tetragonal MgSc3Fe2 [P4/mmm, no. 123] was studied in SevenNet-0 (machine-learned potential), where its lowest Γ-point phonon frequency excluding acoustic modes (imaginary reported as negative) equals 47.18 cm⁻¹.
orthorhombic CsLi2Sb(100) [Pmmn, no. 59] (film 9.5 angstroms in thickness) was studied in DFT-PBEsol, where its CBM depth below vacuum equals 2.3 eV.
A Cu(Au)× center in tetragonal Pd5Au2Cu [I4/mmm, no. 139] (relative to the pure elements, supercell of 32 atoms) was studied in r2SCAN+SOC (remark: doubtful: it includes the strain energy of another functional's geometry), where its defect formation enthalpy ΔHf equals 0.2 eV.
monoclinic ScIrO4(001) [P21/c, no. 14] (film 10.6 angstroms in thickness) was studied in DFT-PBEsol, where its E_vac − EF equals 5.5 eV.
Within DFT-PBEsol, a Pd(Fe) center in L12 Fe3Al (Pd doping level: 8.33%) is found to have a density of electronic states g(E) within roughly 0.4 eV on either side of the Fermi level of 0.745 states/eV per atom, an electron spin polarization in an energy window around EF of -33.60 %, a total magnetic moment per cell of 25.18 μ_B and a maximum spin magnetic moment on a single atom of 2.340 μ_B.
wolframite-type GaTaO4 [P2/c] was studied in r2SCAN+rVV10, where its electron effective mass equals 0.92 m_e.
Within DFT-HSE06, LiNbO3-type MgTiO3 [R3c, no. 161] is found to have a cell length a of 5.059 Å, a lattice constant c of 13.70 Å, a mass density of 3.942 g/cc, an average nearest-neighbor distance ⟨dNN⟩ of 1.885 Å and a mean separation ⟨d⟩ between titanium and its 3 closest neighbors of 1.845 Å. Measurements on it find a = 5.077, c = 13.716 Å (LiNbO3-type, quenched from 21 GPa and 1600 °C, measured at ambient pressure, powder X-ray diffraction). Measurements on MgTiO3 (hexagonal, R-3) find a density of 4 g/cm³ (approximate).
orthorhombic Co2Cu4AgAl [Pmm2, no. 25] was studied in DFT-r2SCAN, where its volume equals 13 Å3/atom.
Within AM05, tetragonal Co2NiAg(110) [P4mm, no. 99] (film 7.3 angstroms in thickness) is found to have a calculated band gap of 0.0 eV.
Within MS-B86bl, Cd3Zn5S2Te6 [Cm] is found to have a calculated largest energy gap near the Fermi level of 0.612 eV and a calculated ε(lowest unoccupied) − ε(highest occupied) of 0.612 eV.
NiAs-type TiS was studied in DFT-r2SCAN, where its cell length a equals 3.268 Å, its lattice constant c equals 6.428 Å, its mass density equals 4.466 g/cc, its average nearest-neighbor distance ⟨dNN⟩ equals 2.478 Å and its mean separation ⟨d⟩ between titanium and its 6 closest neighbors equals 2.478 Å. In the lab, it shows a = 3.299, c = 6.38 Å (NiAs type, 298 K) and a density of 4.46 g/cm³ (hexagonal, theoretical density).
A Fe(Se) center (site 1 of 2) in γ-InSe (1 of 14 replaced) was studied in DD-PBE0, where its total magnetic moment per cell equals 2 μ_B and its maximum spin magnetic moment on a single atom equals 3.015 μ_B.
Within DFT (LDA), tetragonal Sc4PS4(110) [I4/m, no. 87] (film 5.8 angstroms in thickness) is found to have an E_vac − EF of 3.9 eV.
cubic Nb2Ru6B(111) [Fm-3m, no. 225] (film 18.2 angstroms in thickness) was studied in HSE12 (remark: doubtful: it includes the strain energy of another functional's geometry), where its surface energy equals 3.1 J m⁻².
orthorhombic GdTi2Ir2 [Fmmm, no. 69] was studied in DFT-PBEsol, where its cell length a equals 5.945 Å, its b-axis length equals 5.948 Å, its lattice constant c equals 10.68 Å, its mass density equals 11.21 g/cc, its average nearest-neighbor distance ⟨dNN⟩ equals 2.661 Å and its mean separation ⟨d⟩ between gadolinium and its 16 closest neighbors equals 3.319 Å.
tetragonal Mo2IrNiGe2 [P-4m2, no. 115] was studied in BLYP, where its density of electronic states g(E) within roughly 0.2 eV on either side of the Fermi level equals 1.128 states/eV per atom.
Within r2SCAN+rVV10, As substituting for S (site 1 of 2) in 3R-MoS2 [R3m] (3.12% As) is found to have a calculated largest energy gap near the Fermi level of 0.866 eV and a calculated ε(lowest unoccupied) − ε(highest occupied) of 0.000 eV.
Within DFT-PBEsol, tetragonal Sr2MnTeO6(100) [I4/m, no. 87] (film 8.4 angstroms in thickness) (remark: not the ground state) is found to have a maximum spin magnetic moment on a single atom of 3.053 μ_B.
The (010) surface of CoNi2Te2 [Ibam] (5.2 Å film) was studied in MACE-MPA-0 (machine-learned potential), where its surface energy equals 0.1 J m⁻².
orthorhombic Ta3MoRh2Co2 [Fmm2, no. 42] was studied in DFT-PBEsol, where its mass density equals 13.99 g/cc, its average nearest-neighbor distance ⟨dNN⟩ equals 2.652 Å, its cell length a equals 5.541 Å, its b-axis length equals 7.453 Å, its lattice constant c equals 11.06 Å and its mean separation ⟨d⟩ between molybdenum and its 12 closest neighbors equals 2.706 Å.
Within DFT (LDA), a neutral P vacancy (site 2 of 3) in In6Al2N5P3 [Cm] (32-atom cell) is found to have a density of electronic states g(E) within roughly 0.4 eV on either side of the Fermi level of 0.115 states/eV per atom.
A S(Sb) center in cubic Th3Sb4 [I-43d, no. 220] (1 of 16 replaced) was studied in N12 (remark: doubtful), where its substitutional energy equals -1.0 eV.
monoclinic ordered CdSiP0.5As1.5 [C2, no. 5] was studied in PET-MAD-S 1.6+D3(BJ) (machine-learned potential), where its volume equals 23 Å3/atom.
Within DFT-PBEsol, a (110) surface slab of Hf3RuPd2 (around 9 angstroms thick, outermost palladium swapped out for rhodium) is found to have an average nearest-neighbor distance ⟨dNN⟩ of 2.698 Å, a z_max − z_min of the atomic positions of 6.925 Å and a substituent–host NN distance in the slab of 2.600 Å.